MACE-MPA-0 (machine-learned potential) run on TaVMo (space group P3m1) finished: volume = 15.9 Å³/atom
r²SCAN run on Ag2Cr3Se6O18 (space group P-1, no. 2) finished: highest spin moment of any atom = 2.870 μ_B
optB88-vdW run on VWGe2Si2 (space group P4/mmm), -2% biaxial strain in the (001) plane finished: volume = 14.1 Å³/atom
MACE-MPA-0 (machine-learned potential) run on SiO2 (silicon(IV) oxide) (space group I4_1/amd, no. 141) finished: structural energy difference relative to the Pccn form = 248.8 meV/atom
GGA-PBEsol run on NbTaP2 (space group Pc, no. 7), ε_biax = -1.5% in the (001) plane finished: longest center-to-vertex distance in the Nb coordination polyhedron = 2.507 Å, out-of-plane strain normal to (001) = 1.432 %
AM05 run on calcite-type InBO3 (space group R-3c) (remark: doubtful) finished: harmonic mean of the directional hole effective masses = 1.614 m_e
GGA-PBE run on AgNaCl2 (space group P-3m1, no. 164) finished: harmonic mean of the directional hole effective masses = 1.356 m_e
HSE run on Hg2ZnTe3 (space group C2), +1% uniaxial strain along [100], other dimensions held finished: calculated bandgap = 1.31 eV
GGA-PBE run on Ge3Si3N8 (space group Pm, no. 6), ε_biax = -2% in the (001) plane finished: effective mass of electrons = 0.38 m_e
B3LYP run on CrVRbO6 (space group Imma, no. 74) finished: calculated lowest direct band-gap energy E_dir = 2.277 eV
GGA-PBE run on Zn3MgO4 (space group Cm, no. 8), ε_biax = -1.5% in the (100) plane finished: effective mass of electrons = 0.21 m_e
PET-OMat-S (machine-learned potential) run on BiZrBaNaO6 (space group F-43m, no. 216) finished: volume = 15.0 Å³/atom
HSEsol run on ZrS2 (zirconium disulphide) (space group P4_2/nmc, no. 137) finished: calculated lowest direct band-gap energy E_dir = 1.635 eV
GGA-PBE run on PbSe (lead monoselenide), 2D form finished: electron affinity χ = 3.22 eV
GGA-PBE run on Te3MoO12 (space group P4), on the lattice of W3MoO12 finished: calculated lowest direct band-gap energy E_dir = 0.215 eV
DFT-LDA run on Pd2CaP2 (space group I4/mmm, no. 139) finished: volume = 15.9 Å³/atom